Cd3ZnTe4 [I-42m], (102) surface / r2SCAN+rVV10 / VBM depth below vacuum 5.5 eV
stannite-type CuZn<sub>2</sub>GaSe<sub>4</sub> / DFT (r2SCAN) / V/N 22 Å3/atom
Ca2V3O8 [C2/m], (31-1) surface, on: anion, u: V 3 / r2SCAN+U with 3 eV on V / H adsorption energy at an anion site -1.10 eV
Sr<sub>7</sub>Ag<sub>3</sub> (0001) surface [#186] / DFT (r2SCAN) / surface formation energy 0.5 J/m2
YPS4 [I41/acd] / hybrid DFT (HSE06) / calculated smallest direct gap 3.26 eV / calculated fundamental gap including spin–orbit effects 3.23 eV
Ba<sub>4</sub>VN<sub>4</sub> [#2] / r2SCANh / V/N 23 Å3/atom
Zr<sub>3</sub>Sn<sub>2</sub>S<sub>8</sub> (100) surface [#12] / DFT (r2SCAN) / surface formation energy 0.1 J/m2
Sc<sub>7</sub>Ir<sub>2</sub>Te<sub>2</sub> [#44] / DFT (r2SCAN) / calculated density 6.53 g/cm^3 / energy relative to competing phases 6 meV/atom / E<sub>coh</sub> 5.25 eV per atom / D(E<sub>F</sub>) 0.57 per eV per atom